| Crystal | Symmetry | Functional | V/N [Å3/atom] |
|---|---|---|---|
| Cu₃AsTe₄ | I4̄2m, tetragonal | SOGGA | 25.5 |
| SnTi₄SiC₂ | P6̄m2, hexagonal | MACE-MPA-0 (machine-learned potential) | 13.9 |